Simulation summary

[DFT (PBEsol)] NbHfN2 (P6_3/mmc): formation energy = -1.52 eV/atom
[optB86b-vdW] Pb2Ag2Ba (I4/mmm): volume = 28.6 Å³/atom
[r2SCAN+rVV10+SOC] ZnPb3STeSe2 (Amm2): hole mass (harmonic mean over directions) = 0.211 m_e
[r2SCAN+D3(BJ)] ZrCu2Cl6 (R3) (remark: without LO-TO splitting): highest zone-center phonon frequency = 326 cm-1
[WC] ordered K0.5Rb0.5NaS (P4mm): mean electron effective mass = 0.28 m_e
[DFT (PBEsol)] cubic spinel Ge2SiN4: lowest optical phonon at the zone centre (negative if imaginary) = 143.9 cm⁻¹, mean lattice thermal conductivity at 300 K = 49.15 W/(m K), mean lattice thermal conductivity at 300 K with a single isotope of each element = 52.28 W/(m K)
[HSEsol] Nb2Ti2N3 (I4/mmm), on the lattice of Ti2Mo2N3: calculated band gap = 0.00 eV
[DFT (PBEsol)] ordered Cu2HgSi0.5Ge0.5S4 (Pm), +0.5% uniaxial strain along [100]: energy relative to the unstrained cell = 0.183 meV/atom, uniaxial stress, positive in tension = 0.616 GPa
[DFT (PBEsol)] Ag2YLa (P4/mmm) (remark: without LO-TO splitting): highest zone-center phonon frequency = 139 cm-1
[r2SCAN meta-GGA] AgLi2PS4 (I-42m), +6.75% shear strain between [100] and [001] (remark: without LO-TO splitting): highest zone-center phonon frequency = 529 cm-1
[HSE06 hybrid DFT] aluminium oxide (R3m), -1.5% biaxial strain in the (0001) plane: calculated smallest direct gap = 6.375 eV; vs experiment: unstrained Al2O3 (hR10, R-3c): band gap 8.7 eV (ceramic, >99% purity)
[PET-MAD-S 1.6 (machine-learned potential)] BaB2HfO6 (R-3): shear modulus (Hill average) = 38.51 GPa, Young's modulus (Hill average) = 102.2 GPa, elastic constant C11 = 241.7 GPa, elastic constant C12 = 75.32 GPa, elastic constant C13 = 70.51 GPa, elastic constant C33 = 88.13 GPa